DFT results

r²SCAN on HSE06 geometries run on anatase titania [I4₁/amd], pair made of the O vacancy and Al on the Ti site (V_O–Al_Ti), charge +2, spin 1/2, about C1 symmetry, nucleus: O with 3 Ti at 1.90 to 2.03 Å, 2.7 Å from the atom with the most spin (remark: the defect's images may have set the spin's place; in a test radical the isotropic part was over 25% off the all-electron value) finished: isotropic ¹⁷O HFCC = -12.2 MHz, anisotropic part b of the ¹⁷O hyperfine interaction (A∥ = a_iso + 2b) = -9.41 MHz
PBEsol on HSE06 geometries run on low quartz (silicon dioxide), Cr on the Si site (Cr_Si), charge +1, spin 1/2, about C2 symmetry, nucleus: O with 2 Si at 1.60 to 1.62 Å, 3.54 Å from the atom with the most spin, mean of 2 alike finished: isotropic ¹⁷O HFCC = -2.30 MHz, anisotropic part b of the ¹⁷O hyperfine interaction (A∥ = a_iso + 2b) = -0.62 MHz, e²qQ/h for ¹⁷O = -5.07 MHz, Voronoi spin population of the atom = 0.002 electrons
DD-PBE0 on HSE06 geometries run on monoclinic HfO2 [P21/c], N on O's site, charge +2, spin 1/2, on the O site with 3 Hf at a mean 2.08 Å, about C1 symmetry, nucleus: O with 1 N at 1.39 Å and 3 Hf at 2.26 to 2.28 Å, 1.39 Å from the atom with the most spin finished: isotropic ¹⁷O HFCC = -12.1 MHz, anisotropic part b of the ¹⁷O hyperfine interaction (A∥ = a_iso + 2b) = -21.6 MHz, e²qQ/h for ¹⁷O = -11.7 MHz, Voronoi spin population of the atom = 0.115 electrons
PBEsol on HSE06 geometries run on baddeleyite (zirconium dioxide), Ti on the Zr site (Ti_Zr), charge +2, spin 1, about C1 symmetry, nucleus: O with 1 Ti at 1.89 Å and 2 Zr at 2.21 to 2.41 Å, 2.54 Å from the atom with the most spin (remark: a lower, rearranged state exists) finished: isotropic ¹⁷O HFCC = -16.7 MHz, anisotropic part b of the ¹⁷O hyperfine interaction (A∥ = a_iso + 2b) = -11.2 MHz, e²qQ/h for ¹⁷O = -2.39 MHz, Voronoi spin population of the atom = 0.353 electrons
HSE06 run on monoclinic IGZO (InGaZnO₄) [P2/m], pair made of N on the O site and Li on the Zn site (N_O–Li_Zn), Ga and Zn ordered in rows, charge +3, spin 1/2, on the O site with 2 Ga and 2 Zn at a mean 1.99 Å, about C1 symmetry, nucleus: O with 1 N at 1.38 Å and 2 Ga at 2.00 to 2.11 Å, 1.38 Å from the atom with the most spin finished: isotropic ¹⁷O HFCC = -11.8 MHz, anisotropic part b of the ¹⁷O hyperfine interaction (A∥ = a_iso + 2b) = -20.1 MHz, e²qQ/h for ¹⁷O = -12.1 MHz, quadrupolar asymmetry parameter ηQ = 0.72, Voronoi spin population of the atom = 0.102 electrons, site-projected net spin of s character (PAW sphere) = 0.002 electrons
r²SCAN on HSE06 geometries run on α-aluminum oxide [R3̄c], pair made of interstitial O and interstitial O (Oᵢ–Oᵢ), charge +2, spin 1, about C1 symmetry, nucleus: O with 4 Al at 1.84 to 2.03 Å, 5.64 Å from the atom with the most spin (remark: in a test radical the isotropic part was over 25% off the all-electron value) finished: isotropic ¹⁷O HFCC = -11.6 MHz, anisotropic part b of the ¹⁷O hyperfine interaction (A∥ = a_iso + 2b) = -7.39 MHz
PBEsol on HSE06 geometries run on monoclinic gallium(III) oxide, pair made of the O vacancy and C on the O site (V_O–C_O), charge +1, spin 1/2, on the O site with 3 Ga at a mean 1.91 Å and the O site with 4 Ga at a mean 2.01 Å, about Cs symmetry, nucleus: O with 4 Ga at 1.87 to 2.18 Å, 2.83 Å from the atom with the most spin, mean of 2 alike (remark: this charge is never the stable one) finished: isotropic ¹⁷O HFCC = -8.03 MHz, anisotropic part b of the ¹⁷O hyperfine interaction (A∥ = a_iso + 2b) = -3.20 MHz, Voronoi spin population of the atom = 0.020 electrons
PBEsol on HSE06 geometries run on HfZrO4 [Pc], La on Zr's site, polar orthorhombic phase, Hf and Zr in alternate (001) planes, charge 0, spin 1/2, about C1 symmetry, nucleus: O with 1 O at 2.08 Å, 2 Hf at 2.19 to 2.34 Å and 2 Zr at 2.21 to 2.27 Å, 2.08 Å from the atom with the most spin (remark: a lower, rearranged state exists) finished: isotropic ¹⁷O HFCC = -49.7 MHz, anisotropic part b of the ¹⁷O hyperfine interaction (A∥ = a_iso + 2b) = -56.6 MHz, e²qQ/h for ¹⁷O = -5.32 MHz, Voronoi spin population of the atom = 0.358 electrons
HSE06 run on wurtzite zinc(II) oxide, Zn vacancy (V_Zn), charge +1, spin 3/2, about C3v symmetry, nucleus: O with 4 Zn at 1.95 to 1.98 Å, 3.04 Å from the atom with the most spin, mean of 6 alike finished: isotropic ¹⁷O HFCC = -1.12 MHz, anisotropic part b of the ¹⁷O hyperfine interaction (A∥ = a_iso + 2b) = -1.90 MHz, e²qQ/h for ¹⁷O = -0.62 MHz, quadrupolar asymmetry parameter ηQ = 0.35, Voronoi spin population of the atom = 0.030 electrons, site-projected net spin of s character (PAW sphere) = 0.001 electrons